Calculated properties

The recoil ejection of Mo from the surface of bare β-Mo2N(001) (Mo atom 0.43 Å below the topmost atom, with 2 Mo-N bonds to the surface, 7.835 eV recoil along the outward surface normal, 1.44 nm² cell, 0 K, single trajectory) was studied in r²SCAN molecular dynamics, where its magnetic moment within the Mo's atomic spheres (at 162.01 fs) equals 4.52 μB and its magnetic moment within the Mo's atomic spheres (at 206.92 fs) equals 4.55 μB.